First-principles data

formula, case, method, remark, result
amorphous Ga-Zn oxide (Ga:Zn = 2:1), "O atom (bonded to 2 Ga and 2 Zn; 3.61 Å from the defect) at interstitial H (charge -1; as a hydroxyl; nearest metals Zn at 2.3 Å, Ga at 2.4 Å, Ga at 2.5 Å, Zn at 2.6 Å and Ga at 3.3 Å)", DFT (r2SCAN), "not checked against measurements; a learned potential made the glass; it may ionize in a larger cell; metals trap two of the electrons; without the cell's charged background, about 0.2 eV higher per unit of positive charge; with the core hole its sign may differ", "O 1s XPS binding energy shift (initial-state approximation) referenced to the mean of all O sites in the defect-free film 0.57 eV; O 1s binding energy shift without final-state effects, relative to the same atom in the absence of the defect 0.07 eV"
low-density amorphous InGaZnO4 (5.24 g/cm³), "O atom (bonded to 2 In and 2 Zn; 3.73 Å from the defect) at interstitial H (charge +1; as a hydroxyl; nearest metals Zn at 2.5 Å, In at 2.7 Å, Zn at 3.0 Å, Zn at 3.1 Å and Ga at 3.4 Å)", DFT (r2SCAN), "not checked against measurements; a learned potential made the glass; includes a lasting rearrangement of the glass; without the cell's charged background, about 0.2 eV higher per unit of positive charge; with the core hole its sign may differ", "O 1s XPS binding energy shift (initial-state approximation) referenced to the mean of all O sites in the defect-free film 0.22 eV; O 1s binding energy shift without final-state effects, relative to the same atom in the absence of the defect 0.10 eV"
a-In–Ga–Zn–O with cation ratio In:Ga:Zn = 3:1:1, "O atom (bonded to 2 In, 1 Ga and 1 Zn; 3.56 Å from the defect) at an O vacancy (charge +2; the missing O was bonded to 2 In and 2 Zn; nearest metals Zn at 2.2 Å, In at 2.5 Å, Zn at 2.6 Å, In at 2.7 Å and Zn at 3.6 Å)", DFT (r2SCAN), "not checked against measurements; a learned potential made the glass; without the cell's charged background, about 0.2 eV higher per unit of positive charge; with the core hole its sign may differ", "O 1s XPS binding energy shift (initial-state approximation) referenced to the mean of all O sites in the defect-free film 0.75 eV; O 1s binding energy shift without final-state effects, relative to the same atom in the absence of the defect 0.22 eV"
a-In–Ga–Zn–O with cation ratio In:Ga:Zn = 2:3:1, "O atom (bonded to 1 In and 2 Ga; 2.91 Å from the defect) at an O vacancy holding two H (charge 0; as two H on metals; the missing O was bonded to 2 In and 2 Ga; nearest metals Ga at 2.2 Å, In at 2.3 Å, In at 2.4 Å, Ga at 2.5 Å and In at 3.4 Å)", DFT (r2SCAN), not checked against measurements; a learned potential made the glass; with the core hole its sign may differ, "O 1s XPS binding energy shift (initial-state approximation) referenced to the mean of all O sites in the defect-free film 0.25 eV; O 1s binding energy shift without final-state effects, relative to the same atom in the absence of the defect 0.07 eV"
non-crystalline In-Zn oxide of metal composition In:Zn = 1:1, "O atom (bonded to 3 In and 1 Zn; 2.90 Å from the defect) at an O vacancy (charge +2; the missing O was bonded to 2 In and 2 Zn; nearest metals Zn at 2.1 Å, In at 2.3 Å, Zn at 2.5 Å, In at 3.0 Å and In at 3.6 Å)", DFT (r2SCAN), "not checked against measurements; a learned potential made the glass; includes a lasting rearrangement of the glass; without the cell's charged background, about 0.2 eV higher per unit of positive charge; with the core hole its sign may differ", "O 1s XPS binding energy shift (initial-state approximation) referenced to the mean of all O sites in the defect-free film 0.13 eV; O 1s binding energy shift without final-state effects, relative to the same atom in the absence of the defect 0.15 eV"
non-crystalline In-Ga oxide of metal composition In:Ga = 3:1, "O atom (bonded to 4 In; 2.99 Å from the defect) at interstitial H (charge +1; as a hydroxyl; nearest metals In at 2.4 Å, In at 2.6 Å, Ga at 2.8 Å, In at 2.8 Å and In at 3.0 Å)", DFT (r2SCAN), "not checked against measurements; a learned potential made the glass; includes a lasting rearrangement of the glass; without the cell's charged background, about 0.2 eV higher per unit of positive charge; with the core hole its sign may differ", "O 1s XPS binding energy shift (initial-state approximation) referenced to the mean of all O sites in the defect-free film -0.01 eV; O 1s binding energy shift without final-state effects, relative to the same atom in the absence of the defect 0.28 eV"
non-crystalline Ga-Zn oxide of metal composition Ga:Zn = 5:1, "O atom (bonded to 2 Ga and 2 Zn; 2.59 Å from the defect) at an O vacancy holding two H (charge +2; as one H on metal and a hydroxyl; the missing O was bonded to 2 Ga and 1 Zn; nearest metals Ga at 1.8 Å, Ga at 2.1 Å, Zn at 2.5 Å, Ga at 2.9 Å and Ga at 3.1 Å)", DFT (r2SCAN), "not checked against measurements; a learned potential made the glass; without the cell's charged background, about 0.2 eV higher per unit of positive charge; with the core hole its sign may differ", "O 1s XPS binding energy shift (initial-state approximation) referenced to the mean of all O sites in the defect-free film -0.17 eV; O 1s binding energy shift without final-state effects, relative to the same atom in the absence of the defect 0.43 eV"
amorphous In-Ga-Zn oxide (In:Ga:Zn = 5:1:3), "O atom (bonded to 2 In and 2 Zn; 3.65 Å from the defect) at an O vacancy holding two H (charge +2; as one H on metal and a hydroxyl; the missing O was bonded to 2 In and 2 Zn; nearest metals In at 1.9 Å, Zn at 2.1 Å, Zn at 2.2 Å, In at 2.6 Å and Zn at 3.7 Å)", DFT (r2SCAN), "not checked against measurements; a learned potential made the glass; without the cell's charged background, about 0.2 eV higher per unit of positive charge; with the core hole its sign may differ", "O 1s XPS binding energy shift (initial-state approximation) referenced to the mean of all O sites in the defect-free film 0.01 eV; O 1s binding energy shift without final-state effects, relative to the same atom in the absence of the defect 0.07 eV"
non-crystalline In-Zn oxide of metal composition In:Zn = 1:3, "O atom (bonded to 4 Zn; 2.98 Å from the defect) at an O vacancy (charge +2; the missing O was bonded to 1 In and 3 Zn; nearest metals Zn at 2.4 Å, In at 2.4 Å, Zn at 2.5 Å, Zn at 2.7 Å and Zn at 2.9 Å)", DFT (r2SCAN), "not checked against measurements; a learned potential made the glass; without the cell's charged background, about 0.2 eV higher per unit of positive charge; with the core hole its sign may differ", "O 1s XPS binding energy shift (initial-state approximation) referenced to the mean of all O sites in the defect-free film 0.65 eV; O 1s binding energy shift without final-state effects, relative to the same atom in the absence of the defect 0.15 eV"
a-In–Ga–Zn–O with cation ratio In:Ga:Zn = 3:2:1, "O atom (bonded to 1 In, 1 Ga and 1 Zn; 3.45 Å from the defect) at interstitial H (charge -1; as a hydroxyl; nearest metals Ga at 2.6 Å, In at 2.7 Å, In at 2.8 Å, In at 3.0 Å and In at 3.4 Å)", DFT (r2SCAN), "not checked against measurements; a learned potential made the glass; it may ionize in a larger cell; metals trap two of the electrons, and in HSE06 such forms are almost never as stable as charge +1; without the cell's charged background, about 0.2 eV higher per unit of positive charge; with the core hole its sign may differ", "O 1s XPS binding energy shift (initial-state approximation) referenced to the mean of all O sites in the defect-free film -0.48 eV; O 1s binding energy shift without final-state effects, relative to the same atom in the absence of the defect -0.34 eV"
In2O3 with an amorphous structure, "O atom (bonded to 3 In; 3.88 Å from the defect) at interstitial H (charge -1; as a hydroxyl; nearest metals In at 2.3 Å, In at 2.6 Å, In at 2.7 Å, In at 2.9 Å and In at 3.0 Å)", DFT (r2SCAN), "not checked against measurements; a learned potential made the glass; metals trap two of the electrons, and in HSE06 such forms are almost never as stable as charge +1; includes a lasting rearrangement of the glass; without the cell's charged background, about 0.2 eV higher per unit of positive charge; with the core hole its sign may differ", "O 1s XPS binding energy shift (initial-state approximation) referenced to the mean of all O sites in the defect-free film -0.44 eV; O 1s binding energy shift without final-state effects, relative to the same atom in the absence of the defect -0.01 eV"
Ga2O3 with an amorphous structure, "O atom (bonded to 3 Ga; 3.06 Å from the defect) at an O vacancy holding one H (charge -1; as H on metal; the missing O was bonded to 3 Ga; nearest metals Ga at 1.4 Å, Ga at 1.7 Å, Ga at 2.1 Å, Ga at 3.1 Å and Ga at 3.5 Å)", DFT (r2SCAN), "not checked against measurements; a learned potential made the glass; metals trap two of the electrons; without the cell's charged background, about 0.2 eV higher per unit of positive charge; with the core hole its sign may differ", "O 1s XPS binding energy shift (initial-state approximation) referenced to the mean of all O sites in the defect-free film 0.13 eV; O 1s binding energy shift without final-state effects, relative to the same atom in the absence of the defect -0.19 eV"
a-In–Ga–Zn–O with cation ratio In:Ga:Zn = 4:2:3, "O atom (bonded to 2 In, 1 Ga and 1 Zn; 3.97 Å from the defect) at interstitial H (charge -1; as a hydroxyl; nearest metals Zn at 2.4 Å, In at 2.7 Å, In at 2.8 Å, In at 2.8 Å and Ga at 3.4 Å)", DFT (r2SCAN), "not checked against measurements; a learned potential made the glass; it may ionize in a larger cell; metals trap two of the electrons, and in HSE06 such forms are almost never as stable as charge +1; includes a lasting rearrangement of the glass; without the cell's charged background, about 0.2 eV higher per unit of positive charge; with the core hole its sign may differ", "O 1s XPS binding energy shift (initial-state approximation) referenced to the mean of all O sites in the defect-free film 0.18 eV; O 1s binding energy shift without final-state effects, relative to the same atom in the absence of the defect -0.01 eV"
non-crystalline In-Zn oxide of metal composition In:Zn = 1:2, "O atom (bonded to 2 In and 2 Zn; 3.19 Å from the defect) at interstitial H (charge -1; as a hydroxyl; nearest metals Zn at 2.4 Å, In at 2.5 Å, Zn at 2.6 Å, In at 2.7 Å and Zn at 2.7 Å)", DFT (r2SCAN), "not checked against measurements; a learned potential made the glass; it may ionize in a larger cell; metals trap two of the electrons, and in HSE06 such forms are almost never as stable as charge +1; without the cell's charged background, about 0.2 eV higher per unit of positive charge; with the core hole its sign may differ", "O 1s XPS binding energy shift (initial-state approximation) referenced to the mean of all O sites in the defect-free film -0.59 eV; O 1s binding energy shift without final-state effects, relative to the same atom in the absence of the defect -0.52 eV"
a-In–Ga–Zn–O with cation ratio In:Ga:Zn = 10:1:1, "O atom (bonded to 4 In; 2.99 Å from the defect) at an O vacancy holding one H (charge -1; as H on metal; the missing O was bonded to 2 In and 1 Ga; nearest metals In at 1.6 Å, In at 2.1 Å, Ga at 2.4 Å, Zn at 3.6 Å and In at 3.9 Å)", DFT (r2SCAN), "not checked against measurements; a learned potential made the glass; it may ionize in a larger cell; metals trap two of the electrons, and in HSE06 such forms are almost never as stable as charge +1; without the cell's charged background, about 0.2 eV higher per unit of positive charge; with the core hole its sign may differ", "O 1s XPS binding energy shift (initial-state approximation) referenced to the mean of all O sites in the defect-free film 0.32 eV; O 1s binding energy shift without final-state effects, relative to the same atom in the absence of the defect -0.02 eV"
non-crystalline In-Ga oxide of metal composition In:Ga = 1:2, O vacancy (charge +2), DFT (r2SCAN), "not checked against measurements; a learned potential made the glass; without the cell's charged background, about 0.2 eV higher per unit of positive charge; with the core hole its sign may differ; some sites include a lasting rearrangement of the glass", "initial-state O 1s binding energy shift (averaged over O atoms within 4 Å of the defect, relative to the same atoms in the defect-free structure, mean of 37 sites) 0.18 eV; initial-state O 1s core-electron binding energy shift (ΔCEBE) from the same atoms in the defect-free host, averaged over O within 4 Å of the defect, minimum of 37 sites sampled -0.07 eV; maximum over 37 defect sites of the mean initial-state O 1s core-level binding-energy shift of O atoms within 4 Å of the defect, relative to the same atoms without the defect 0.47 eV"